Formula & Symmetry & Functional & Result \\
\hline
Na$_{2}$PdSe$_{2}$ & Cmc2$_{1}$ & HSE06+D3 & maximum phonon frequency ω$_{max}$ at Γ (HSE06, no NAC) 259 cm⁻¹; Raman scattering efficiency of the strongest peak above 50 cm⁻¹ (HSE06) 640.2 10⁻⁹ per cm and steradian; integrated intensity of the strongest Raman mode normalized to the total spectral area, calculated with HSE06 16 %; HSE06 Raman efficiency summed over all non-longitudinal modes above 50 cm⁻¹ 3932.7 10⁻⁹ per cm and steradian \\
Gd$_{5}$Ru$_{2}$O$_{12}$ & C2/m & HSE06 hybrid DFT & maximum phonon frequency ω$_{max}$ at Γ (HSE06, no NAC) 737 cm⁻¹; Raman scattering efficiency of the strongest peak above 50 cm⁻¹ (HSE06) 25555.1 10⁻⁹ per cm and steradian; HSE06 Raman efficiency summed over all non-longitudinal modes above 50 cm⁻¹ 37252.6 10⁻⁹ per cm and steradian; integrated intensity of the strongest Raman mode normalized to the total spectral area, calculated with HSE06 69 %; wavenumber of the most intense Raman band calculated with HSE06 341 cm⁻¹ \\